Within r²SCAN, the (001) surface of SrFe2As2 (space group I4/mmm) (ending in half a plane of Sr over As) is found to have a surface relaxation Δz of the outer Sr atoms (relative to the slab center, outward positive) of -0.54 Å.
Within r²SCAN, a bismuth copper oxytelluride(1 0 0) slab (space group P4/nmm, tetragonal) (terminated by BiCuOTe over BiCuOTe) is found to have a surface relaxation Δz of the outer Bi atoms (relative to the slab center, outward positive) of -0.21 Å, a surface relaxation Δz of the outer Cu atoms (relative to the slab center, outward positive) of -0.58 Å, a surface relaxation Δz of the outer O atoms (relative to the slab center, outward positive) of -0.13 Å and a surface relaxation Δz of the outer Te atoms (relative to the slab center, outward positive) of 0.20 Å.
a SrMgB2O5(1 0 0) slab (space group P21/c, monoclinic) (terminated by O over O and MgB, from the bulk band edges) was studied in r²SCAN, where its ionisation energy equals 6.48 eV.
Phosphorus incorporated on the silicon sublattice (P_Si) in silicon disulfide (space group P21/c, monoclinic) (in the growth that favours it most) was studied in r2SCAN+rVV10 with HSE06 band edges, where its energy of defect formation with the Fermi level at the gap centre equals 0.69 eV.
The (100) surface of ScPdPtGa (space group F-43m) (ending in PdPt over ScGa and, on the other side, ending in ScGa over PdPt) was studied in r²SCAN, where its averaged surface energy E_surf equals 1.67 J m-2 and its directionally averaged mean tensile surface stress f equals 2.7 N/m.
Antisite barium on the magnesium sublattice (Ba_Mg) in BaMgTe2 (space group Pnma, orthorhombic) (in the growth that favours it most) was studied in r2SCAN+rVV10 with HSE06 band edges, where its energy of defect formation with the Fermi level at the gap centre equals 1.27 eV.
a Zr5AlSb3(10-11) slab (space group P63/mcm, hexagonal) (terminated by Zr over Al) was studied in r²SCAN, where its workfunction equals 3.74 eV.
N on O's site in Bi6Ti3TeO18 (space group P1) (site 1a at 0.39 0.36 0.41, in the growth that favours it most) was studied in r2SCAN with HSE06 band edges, where its E_f(q = +1, E_F = E_VBM) equals 3.14 eV, its E_f(q = 0, E_F = E_VBM) equals 4.30 eV and its E_f(q = -1, E_F = E_VBM) equals 5.76 eV.
Within HSE, a missing bromine atom (v_Br) in Rb2(OH)Br (space group P21/m, monoclinic) is found to have a (1+/0) level relative to the valence band maximum of 4.00 eV and a (1+/0) level's depth below the conduction band minimum of 1.05 eV.
Within r2SCAN+rVV10 with HSE06 band edges, antisite tin on the magnesium sublattice (Sn_Mg) in chalcopyrite MgSnAs2 (in the growth that favours it most) is found to have an E_f(q = +2, E_F = E_VBM) of -0.90 eV, an E_f(q = +1, E_F = E_VBM) of 0.14 eV, an E_f(q = 0, E_F = E_VBM) of 1.40 eV, an E_f(q = -1, E_F = E_VBM) of 3.27 eV and an E_f(q = -2, E_F = E_VBM) of 4.76 eV.
Within DD-RSH-CAM, niobium incorporated on the titanium sublattice (Nb_Ti) in orthorhombic perovskite barium titanate (remark: further charges may be stable; By its imaginary polar vibration the perfect crystal would distort at 0 K, and these numbers are for the undistorted form) is found to have a no-phonon line energy for hole trapping by the defect in charge state 0 of 3.50 eV, a relaxation energy for hole capture in charge state 0 of 1.17 eV, a mean phonon energy ħω for hole capture at q = 0 of 79 meV, a lower bound on the electron–phonon coupling strength (Huang–Rhys S) for hole capture at defect charge 0 of 14.7, a classical barrier for nonradiative hole capture in charge state 0 of 1.16 eV and a peak photon energy emitted if hole capture by the 0 charge state is radiative of 2.33 eV.
an As2Te2S(0001) slab (space group R-3m, rhombohedral) (terminated by Te over As) was studied in r2SCAN+rVV10, where its cleavage energy per unit area equals 21.8 meV Å⁻² and its average surface stress (f_xx + f_yy)/2 (positive in tension) equals 0.1 N/m.
A random alloy of Mg0.75Cr0.25O (space group Fm-3m, cubic) was studied in HSE (remark: The cell didn't keep the structure that is given, since it was strained by 5%, so its values are those of a distorted form), where its theoretical VBM–CBM gap equals 2.09 eV.
Within HSE, interstitial strontium (Sr_i) in Sr2Bi2O7 (space group Imma, orthorhombic) (remark: further charges may be stable) is found to have a (2+/1+) level relative to the valence band maximum of 1.62 eV, a (2+/1+) level's depth below the conduction band minimum of 0.05 eV, a (1+/0) level relative to the valence band maximum of 1.66 eV and a (1+/0) level's depth below the conduction band minimum of 0.01 eV.
Within r2SCAN+rVV10, a MgGeSb2(0 0 1) slab (space group I-42d, tetragonal) (terminated by half a layer of Sb over MgGe) is found to have a surface relaxation Δz of the outer Sb atoms (relative to the slab center, outward positive) of 0.15 Å.
Within r²SCAN, a neutral missing platinum atom (v_Pt) in Sc4PtCu2Al (space group R-3m, rhombohedral) (Pt-rich) is found to have a ΔE_f of 3.50 eV.
A missing oxygen atom (v_O) in beta-barium orthotitanate (site 4e at 0.33 0.24 0.81) was studied in HSE, where its no-phonon line energy for hole trapping by the defect in charge state +1 equals 3.45 eV, its relaxation energy for hole capture in charge state +1 equals 1.90 eV, its mean phonon energy ħω for hole capture at q = +1 equals 32 meV, its lower bound on the electron–phonon coupling strength (Huang–Rhys S) for hole capture at defect charge +1 equals 59.1, its classical barrier for nonradiative hole capture in charge state +1 equals 0.31 eV and its peak photon energy emitted if hole capture by the +1 charge state is radiative equals 1.54 eV.
Within r²SCAN, a ZnIrF6(01-12) slab (space group R-3, rhombohedral) (terminated by F over 2 F, from the bulk band edges) is found to have a CBM depth below vacuum of 7.19 eV.
Within HSE, tin(IV) fluoride (space group I4/mmm, tetragonal) is found to have a theoretical bandgap in the monolayer limit of 6.58 eV.
The (001) surface of PrCoGa (space group Pnma) (ending in Pr over Ga) was studied in r²SCAN, where its workfunction equals 2.14 eV.
Within r²SCAN, a self-trapped hole in ErCuS2 (space group Pnma, orthorhombic) (remark: no self-trapped carrier was found) is found to have a stabilisation energy of the self-trapped state of 0.00 eV.
The (010) surface of Dy2Cu(SO4)2(TeO3)2 (space group P-1) (ending in O over O and Te, from the bulk band edges) was studied in HSE (remark: 4f levels left out), where its ionisation energy equals 8.34 eV.
Within r2SCAN+rVV10 with HSE06 band edges, a missing arsenic atom (v_As) in ordered GaSb0.75As0.25 (space group P-43m, cubic) (in the growth that favours it most) (remark: further charges may be stable) is found to have an E_f(q = -3, E_F = E_VBM) of 4.45 eV.
Within r²SCAN, a CaZrTeO6(10-12) slab (space group P-31c, trigonal) (terminated by O over O, O and O) is found to have an energy of filled surface states above the top of the valence band of 0.65 eV, a lowest empty surface level below the bottom of the conduction band of 0.58 eV and an average surface stress (f_xx + f_yy)/2 (positive in tension) of 0.8 N/m.
a Ti2Cu3(1 0 1) slab (space group P4/nmm, tetragonal) (terminated by TiCu over TiCu and 2 Cu) was studied in r²SCAN, where its average surface stress (f_xx + f_yy)/2 (positive in tension) equals 1.9 N/m.
Interstitial Se in YSbSe3 (space group P21/m) (in the growth that favours it most) was studied in r2SCAN+rVV10 with HSE06 band edges (remark: further charges may be stable), where its energy of defect formation with the Fermi level at the gap centre equals 1.07 eV.
A missing oxygen atom (v_O) in In6TeO12 (space group R-3, rhombohedral) (site 18f at 0.02 0.22 0.4) was studied in HSE (remark: further charges may be stable), where its (2+/0) level relative to the valence band maximum equals 2.81 eV and its (2+/0) level's depth below the conduction band minimum equals 0.06 eV.
Nitrogen incorporated on the oxygen sublattice (N_O) in La2ZnPdO6 (space group P21/c, monoclinic) (site 4e at 0.26 0.71 0.04) was studied in DD-RSH-CAM, where its (1+/0) level relative to the valence band maximum equals 1.55 eV, its (1+/0) level's depth below the conduction band minimum equals 2.11 eV, its (0/1−) level relative to the valence band maximum equals 2.48 eV and its (0/1−) level's depth below the conduction band minimum equals 1.18 eV.
an ilmenite-type nickel titanate(0001) slab (terminated by Ni over 3 O, from the bulk band edges) was studied in HSE, where its CBM depth below vacuum equals 2.04 eV.
Interstitial zinc (Zn_i) diffusion in silicon (charge state 0) was studied in HSE, where its three-dimensional diffusion barrier equals 0.98 eV.
a zinc chromite(1 1 0) slab (space group Fd-3m, cubic) (terminated by half a layer of O over half a layer of Cr, half a layer of O and ZnCrO2) was studied in r2SCAN+U, where its E_surf equals 2.24 J m-2.
Within r2SCAN with HSE06 band edges, Si vacancy in Zn2Si2AsP3 (space group C2) (remark: further charges may be stable) is found to have a (2+/1+) level relative to the valence band maximum of 0.33 eV, a (2+/1+) level's depth below the conduction band minimum of 1.57 eV, a (1+/0) level relative to the valence band maximum of 0.65 eV, a (1+/0) level's depth below the conduction band minimum of 1.25 eV, a (0/3−) level relative to the valence band maximum of 1.61 eV and a (0/3−) level's depth below the conduction band minimum of 0.28 eV.